First-principles data

PBEsol ΔSCF on r2SCAN+rVV10 geometries run on Si(100)-(2×1) with two H atoms per dimer, one at each end, surface Si atom (bonded to 3 Si, and to Co of the adsorbate; level with the adsorbate-free surface's top heavy atom) beside the adsorbed product of the step Si-H* + CoCp(CO)2 → Si-Co(CO)2* + CpH, coverage 0.85 per nm² (remark: its lab check passed, but had no case like this; the product may have lower forms) finished: binding energy Eb of the silicon 2p3/2 level with respect to the vacuum level of the surface without adsorbates (calibrated to one measured line) = 104.23 eV, Si 2p3/2 chemical shift referenced to the substrate's own Si 2p3/2 line = 0.24 eV
PBEsol ΔSCF on r2SCAN+rVV10 geometries run on Si0.5Ge0.5(100)-(2×1), with one H on each dimer atom, surface Si atom (bonded to H, 2 Si and Ge, and to B of the adsorbate; 0.2 Å below the adsorbate-free surface's top heavy atom) beside intact adsorbed BH3, coverage 0.82 per nm² (remark: its lab check passed, but had no case like this; one random arrangement of the alloy) finished: binding energy Eb of the silicon 2p3/2 level with respect to the vacuum level of the surface without adsorbates (calibrated to one measured line) = 104.88 eV, Si 2p3/2 chemical shift referenced to the substrate's own Si 2p3/2 line = 0.80 eV
PBEsol ΔSCF on r2SCAN+rVV10 geometries run on adsorbate-free β-Si3N4(10-10), surface Si atom (bonded to 3 N, and to Cl of the adsorbate; 0.3 Å above the adsorbate-free surface's top heavy atom; one of 2 alike) beside intact adsorbed BCl3, coverage 0.76 per nm² (remark: its lab check passed, but had no case like this; at best metastable, as a reacted form is lower; a bond of the surface opens) finished: binding energy Eb of the silicon 2p3/2 level with respect to the vacuum level of the surface without adsorbates (calibrated to one measured line) = 108.60 eV, Si 2p3/2 chemical shift referenced to the substrate's own Si 2p3/2 line = 1.32 eV